Computed values

- α-Bi2Pt, crystal structure from r²SCAN, cell edges a, b, c in order of increasing length: HSE06 + Boltzmann transport with a constant mean free path (remark: the same calculation in r2SCAN missed its lab check; without dispersion, so weakly bound layers or chains may lie too far apart) ordinary weak-field Hall coefficient at 295 K (negative if electron-like) (field along a) -4.16 ×10⁻¹⁰ m³/C, ordinary weak-field Hall coefficient at 295 K (negative if electron-like) (field along b) -10.1 ×10⁻¹⁰ m³/C, ordinary weak-field Hall coefficient at 295 K (negative if electron-like) (field along c) -9.02 ×10⁻¹⁰ m³/C, ordinary weak-field Hall coefficient at 295 K (negative if electron-like) (averaged over directions) -7.77 ×10⁻¹⁰ m³/C